First-principles data

Formula  Space group  System  Theory  Surface energy γ [J/m^2]
Ni6Zn2C  Fm-3m  (111) surface, 8.3 Å film  DFT (PBEsol)  2.22